formula & space group & system & theory & remark & result \\
\hline
a Si vacancy near the interface of SiO2 on relaxed Si0.25Ge0.75(001) & - & 0.2 Å into the amorphous SiO2 from interface 1, at a site bonded to 2 O + 2 Si & HISS & one site in one model; the defect moves or rebonds away from this site; includes a wider rearrangement of the stack; not converged with the cell's size; the same calculation in HSE06 missed its lab check & effective correlation energy U (charge -1) -0.05 eV \\
amorphous indium-gallium oxide (1:1 In:Ga) & - & O atom (bonded to 2 In and 2 Ga; to 1 In and 2 Ga without the defect; 3.36 Å from the defect) at an O vacancy (charge +2; the missing O was bonded to 2 In and 1 Ga; nearest metals In at 2.1 Å, In at 2.7 Å, Ga at 3.0 Å, Ga at 3.0 Å and Ga at 3.2 Å) & LAK on r2SCAN geometries & such values missed their lab check; a learned potential made the glass; includes a lasting rearrangement of the glass; the sign means little, as η is near 1 & quadrupole coupling C_Q of ¹⁷O -2.50 MHz \\
In-Ga-Zn oxide (amorphous, 4:1:1 metal atomic ratio) & - & In atom (bonded to 5 O at 2.06 to 2.41 Å), non-defective cell, melt-quench realization 5 & HSE06 on r2SCAN geometries & such values missed their lab check, which had only other elements; a learned potential made the glass; the sign means little, as η is near 1 & quadrupole coupling C_Q of ¹¹⁵In 215 MHz \\
Si & Fd-3m & S on Si's site at the 30° Shockley partial, Burgers vector 1/6⟨112⟩, line along ⟨110⟩, glide plane (111), core structure: glide set, with its core atoms paired along the line, one defect per 15.4 Å of line & dielectric-dependent r2SCAN hybrid on r2SCAN geometries & the same calculation in r2SCAN missed its lab check & binding energy to the dislocation (positive if they attract, Fermi level at mid-gap, charge 0 at the core and +1 in the bulk) 1.12 eV \\
bare Nb(110) & - & ordered monolayer of the thiol C18H38S (R-SH → RS* + ½ H2, R = octadecyl) & BEEF-vdW on rev-vdW-DF2 geometries & not checked against measurements; a small difference, which magnifies errors & reaction energy per added molecule (on going from 3.72 to 4.34 per nm², negative if favourable) -3.9 eV; reaction energy per added molecule (on going from 4.34 to 5.21 per nm², negative if favourable) -1.8 eV \\
fivefold-coordinated site on GaF3(01-12) & - & ligand transfer F* + Ga(CH3)3 → CH3* + GaF(CH3)2, which hands CH3 to a top Ga atom (originally bonded to 5 F), surface unit cell of 2.01 nm² & r2SCAN+rVV10 & not checked against measurements & reaction energy (from the separated reactants to the separated products) 0.21 eV; reaction energy (from the separated reactants to the adsorbed products, before desorption) -2.09 eV; desorption energy of the gaseous product 2.30 eV \\
bare (-111) surface of monoclinic HfO2 & - & C atom (bonded to 3 H and Al, and to Hf of the surface) of intact adsorbed AlMe2(OiPr), adsorbed at an areal density of 0.76/nm² & r2SCAN ΔSCF on r2SCAN+rVV10 geometries & not checked against measurements & core-level C 1s binding-energy shift (relative to C bonded to 3 H and Al in gaseous AlMe2(OiPr)) -0.78 eV; initial-state part of the C 1s shift (relative to C bonded to 3 H and Al in gaseous AlMe2(OiPr)) 0.55 eV; final-state (screening) part of the C 1s shift (relative to C bonded to 3 H and Al in gaseous AlMe2(OiPr)) -1.33 eV \\
α-molybdic anhydride & - & Ar_i & r2SCAN+rVV10 with HSE06 band edges & a lower state may be missing; the carriers may be the host's own & zero phonon line (hole capture at charge +1) 1.86 eV \\
rock salt Zn0.67Mg0.33O with Se on 4.17% of the anion sites & - & fully relaxed Zn32Mg16O46Se2 supercell, one special quasi-random structure & DFT (PBEsol) & not checked against measurements & lattice constant a 4.306 Å \\
vacuum-separated HfO2 (100) slab containing 6 cation planes and constructed from the non-centrosymmetric orthorhombic structure (space group Pca2_1) & - & c-axis polarization, clean 1×2 cell, 1 substitutional Y on Hf and 1 interstitial H per 51 Å² cell, dopants in the second layer of cations & one-shot HSE06 on r2SCAN+rVV10 orbitals and geometries & not checked against measurements; includes a move of the H to the surface & solution energy (taking up bixbyite Y2O3 and H2O and giving off monoclinic HfO2) -0.717 eV per Y \\
4H-carborundum & P63mc & nearest-neighbor Ga_Si–O_i pair, 4H polytype, charge 0, spin 1/2, on the quasi-cubic site of Si, about Cs symmetry, nucleus: Si with 4 C at 1.86 to 1.89 Å, 4.46 Å from the atom with the most spin, mean of 2 alike & hybrid DFT (HSE06) & the isotropic part lacks core polarization & isotropic ²⁹Si hyperfine coupling a -11.9 MHz; axial ²⁹Si hyperfine coupling b (A∥ = a + 2b) -1.46 MHz \\
aqueous oxidation of the Si-Si bond of SiH2(NH2)-SiH3 (a cluster model of silicon-rich nitride) by peracetic acid & - & 3 additional explicit water molecules, 1 M etchant, stepwise oxidation & ωB97M-V/SMD//B3LYP-D4 & this method missed its lab check; no saddle was found, so a constrained structure stands in for it & Gibbs energy of the first transition state relative to the separated reactants (Si-O forms, 25 °C) 21.0 kJ/mol \\
gallium monoarsenide & F-43m & ordered alloy with P substituting for 1 of 8 As atoms, electrically neutral F-43m cell of Ga8As7P, shear loading along [11-2] on (111), fully relaxed apart from the imposed shear & DFT (r2SCAN) & - & distance between the Ga-As neighbours that the load stretches most (at 17.5% shear strain) 2.494 Å; distance between the Ga-As neighbours that the load stretches most (at 21% shear strain) 2.505 Å; distance between the Ga-As neighbours that the load stretches most (at 24.5% shear strain) 2.520 Å; distance between the Ga-As neighbours that the load stretches most (at 28% shear strain) 2.535 Å; distance between the Ga-As neighbours that the load stretches most (at 31.5% shear strain) 2.553 Å; distance between the Ga-As neighbours that the load stretches most (at 35% shear strain) 2.569 Å \\
In-Ga-Zn oxide (amorphous, 2:3:1 metal atomic ratio) & - & O atom (bonded to 3 In and 1 Zn; 3.90 Å from the defect) at interstitial H (charge -1; as H on metal; nearest metals In at 1.9 Å, In at 2.0 Å, Ga at 2.7 Å, In at 3.1 Å and Zn at 3.2 Å) & LAK on r2SCAN geometries & such values missed their lab check; a learned potential made the glass; usually not the lowest form at this charge; includes a lasting rearrangement of the glass & quadrupole coupling C_Q of ¹⁷O -2.44 MHz \\
gas-phase insertion Pt(MeCp)(CH3)3 + GeH2 → Pt(GeH2CH3)(MeCp)(CH3)2 & - & - & ωB97X-D3(BJ) & - & Hirshfeld charge on the Pt in the product 0.39 e; Hirshfeld charge on the Ge in the product 0.20 e \\
layered La-doped Pca2₁ HfO2, La on 12.5% of cation sites filling adjacent cation planes ⊥ b in turn, with compensating vacancies on 3.12% of O sites & - & uniform P → −P switching, O through the cation planes via Pbcm, unstressed Hf28La4O62 cell & r2SCAN+rVV10 & includes an atom's hop to another site & mean travel of the anions relative to the cations 0.706 Å; effective charge of an anion over its travel -2.04 e \\
amorphous In-Ga oxide (In:Ga = 2:1) & - & O atom (bonded to 4 In; 3.87 Å from the defect) at interstitial H (charge +1; as a hydroxyl; nearest metals In at 2.5 Å, In at 2.6 Å, In at 2.8 Å, Ga at 2.8 Å and In at 3.1 Å) & DFT (r2SCAN) & not checked against measurements; a learned potential made the glass; without the cell's charged background, about 0.2 eV higher per unit of positive charge; with the core hole its sign may differ & initial-state O 1s binding-energy shift (relative to its element's mean in the defect-free film) 0.07 eV; initial-state O 1s binding-energy shift (relative to the same atom without the defect) 0.13 eV \\
gaseous CoCp(NH3) & - & name: ammine(cyclopentadienyl)cobalt & binary-encounter-Bethe (BEB) theory on G0W0 levels//ωB97X-D3(BJ) & not checked against measurements & total electron-impact ionization cross section at 8 eV 0.682 Å²; total electron-impact ionization cross section at 10 eV 1.91 Å²; total electron-impact ionization cross section at 12 eV 3.06 Å²; total electron-impact ionization cross section at 15 eV 5.52 Å²; total electron-impact ionization cross section at 20 eV 9.55 Å²; total electron-impact ionization cross section at 30 eV 15.6 Å² \\
(0001) surface of GaN, three quarters of its topmost gallium atoms capped by NH2 and the remainder by NH3, following adsorption of 1.9 HF per square nanometer & - & surface unit cell of 1.05 nm² & rev-vdW-DF2//r2SCAN+rVV10 & the polar slab has an unscreened field & shift of the vacuum level from the unmodified surface (against the potential deep in the slab) -0.28 eV \\
gaseous Co(C13H24N2)(CH2SiMe3)2 (C13H24N2 has SMILES Cc1c(C)[n+](C(C)(C)C)[c-]n1C(C)(C)C, CH2SiMe3 has SMILES C[Si](C)(C)[CH2-]) & - & from the crystal with space group P21/c, 4 formula units per primitive cell & r2SCAN on an unrelaxed geometry taken from a crystal & - & energy of the S = 1/2 state relative to the S = 3/2 state 55 kJ/mol; energy of the S = 5/2 state relative to the S = 3/2 state 364 kJ/mol \\
(0001)-oriented wurtzite-phase ZnO, surface-hydroxylated to 5.6 bridging OH groups/nm² & - & N atom (in C4H12GaN2; bonded to 2 C and Ga) of the adsorbed product of the step O-H* + Ga(NMe2)3 → O-Ga(NMe2)2* + HNMe2, adsorbed at an areal density of 0.92/nm² & PBEsol ΔSCF on r2SCAN+rVV10 geometries & not checked against measurements; the slab has an unscreened polarization field; the product may have lower forms & core-level N 1s binding-energy shift (relative to N bonded to 2 C and Ga in gaseous Ga(NMe2)3) -2.73 eV \\
2H-stacked WS2 (P63/mmc) in which tin substitutes for 4.17% of the tungsten atoms (impurity density 7.7×10²⁰ cm⁻³) & - & periodically doped bulk layered solid, neutral dopants, cell held at the pristine r2SCAN+rVV10 size and shape, no spin-orbit interaction & TASK on r2SCAN+rVV10 geometries & not checked against measurements; its carriers are neither clearly free nor bound & shift on doping of the fourth-lowest level into which the conduction band edge splits 0.174 eV; spectral weight of the fourth-lowest level into which the conduction band edge splits 22 %; shift on doping of the fifth-lowest level into which the conduction band edge splits 0.328 eV; spectral weight of the fifth-lowest level into which the conduction band edge splits 8 % \\
anatase TiO2 with 1 Sb for Ti and 1 N for O in 16 formula units & - & lowest arrangement found, stress-free & r2SCAN+rVV10 & this method missed its lab check; these methods wrongly put other TiO2 phases below rutile & energy relative to the rutile phase 12.8 meV per formula unit \\
parallel-plate capacitor of wurtzite-type AlN(0001) with both Cr(111) plates grounded & - & single-domain slab with 8 cation planes, bcc chromium strained to fit it, atomically abrupt interfaces & r2SCAN+rVV10 & not checked against measurements; an electrode reconstructed & out-of-plane zero-field polarization of the structure in the film's middle (counted from the layered hexagonal structure) 136.3 μC/cm²; electric displacement field in the film's middle 137.3 μC/cm²; out-of-plane strain in the film's middle (relative to the bulk at the same in-plane lattice) 0.1 % \\
FeAl & Pm-3m & in shear on (110) along [001], other stresses relaxed & DFT (r2SCAN) & a lower, probably false magnetic state was set aside; run without spin, though a magnetic state lies lower at the highest stress; past the first instability in r2SCAN & stiffness of the softest long-wavelength acoustic wave (at 17.5% shear strain) 42.6 GPa; stiffness of the softest long-wavelength acoustic wave (at 21% shear strain) 22.0 GPa \\
MeOH adsorbed on α-quartz SiO2(10-10) with 7.6 vicinal silanols per nm² & - & coverage 0.76 × 10¹⁴ cm⁻², molecular state & rev-vdW-DF2//r2SCAN+rVV10 & the same calculation in r2SCAN+rVV10 missed its lab check & adsorption energy (negative if bound) -0.71 eV \\
OsAl & Pm-3m & Ga_Os & DFT (r2SCAN) & not checked against measurements & solution energy (against bulk Ga and bulk Os) 0.37 eV \\
added Ag atom in a-Si4O5N2 & - & q = 0, mean over supercells & DFT (r2SCAN) & a learned potential made the glass; charge or spin leaves the guest in some cells & Bader charge of Ag (at the start of migration) 0.49 e; net spin moment (at the start of migration) 1 μB; distance from Ag to its nearest atom (at the start of migration) 2.16 Å; strain energy of the glass (at the start of migration) 2.55 eV \\
Si–N bond rupture upon H3PO4 attack on the silicon nitride model compound Si(NH2)2(OH)-NHSiH3 in aqueous media & - & 1 extra explicit H2O, 1 M etchant, associative mechanism & ωB97M-V/SMD//B3LYP-D4 & this method missed its lab check & Gibbs energy of the reactant complex relative to the separated reactants (25 °C) -20.0 kJ/mol; Gibbs energy of the first intermediate relative to the separated reactants (adduct, 25 °C) -64.0 kJ/mol; Gibbs energy of the second transition state relative to the separated reactants (2 H transfers, 25 °C) -28.0 kJ/mol; Gibbs energy of the second intermediate relative to the separated reactants (adduct, 25 °C) -43.7 kJ/mol; Gibbs energy of the third transition state relative to the separated reactants (H transfer, 25 °C) -23.3 kJ/mol; Gibbs energy of the third intermediate relative to the separated reactants (adduct, 25 °C) -45.3 kJ/mol \\
indium adatom on copper (110) & - & - & DFT (PBEsol) & the same calculation in r2SCAN+rVV10 missed its lab check on barriers & hopping diffusion barrier in the easiest direction 0.215 eV; hopping diffusion barrier in the second easiest direction 0.725 eV; barrier for exchange with a surface atom 0.323 eV \\
rutile germanium(IV) oxide & - & nearest-neighbor Sb_Ge–V_Ge pair, global-minimum configuration found for each charge state & HSEsol & the supercell may bias an open shell's anisotropy; not checked against measurements & slope of the formation energy with tensile biaxial strain in the (001) plane (charge -2, Fermi level at the valence band top) -341 meV/%; slope of the formation energy with tensile strain under uniaxial stress along [100] (charge -2, Fermi level at the valence band top, minimum over orientations) -102 meV/%; slope of the formation energy with tensile strain under uniaxial stress along [100] (charge -2, Fermi level at the valence band top, maximum over orientations) -76 meV/% \\
2H-aluminium nitride & - & nearest-neighbor Si_Al–V_Al pair, charge 0, spin 1, about C1 symmetry, nucleus: Al with 4 N at 1.87 to 1.89 Å, 1.89 Å from the atom with the most spin & hybrid DFT (HSE06) & the isotropic part lacks core polarization & principal ²⁷Al hyperfine value (smallest in size) -11.1 MHz; principal ²⁷Al hyperfine value (middle in size) -13.1 MHz; principal ²⁷Al hyperfine value (largest in size) -13.4 MHz \\